Simulation summary

crystal	functional	remark	adsorption energy from the free atom (negative if bound) [eV]
isolated Au adatom on one pseudomorphic Au layer grown on W(110)	GGA-PBEsol	the same calculation in r2SCAN+rVV10 missed its lab check on metal adatoms; the added element's arrangement is assumed	-3.182
single platinum atom on the ruthenium (0001) surface covered by a full monolayer of hydrogen at fcc hollow sites	r2SCAN+rVV10	this method missed its lab check on metal adatoms; a lower site may have been missed; the adatom is metastable, as it's lower once it enters or rearranges the surface	-4.224
a single Ru adatom on Cu(100)	r2SCAN+rVV10	this method missed its lab check on metal adatoms	-3.853
single Ru adatom on Mo(110) with 0.25 ML Au substituted into the top layer	GGA-PBEsol	the same calculation in r2SCAN+rVV10 missed its lab check on metal adatoms; the added element's arrangement is assumed	-7.081
single Ir adatom on Ir(111) with the in-plane lattice compressed by 3% in both directions	RPBE	the same calculation in r2SCAN+rVV10 missed its lab check on metal adatoms	-4.537